PBEsol gives CTaTi (11-20) (#156) (6.1 Å thick film) a calculated E_gap of 0.00 eV.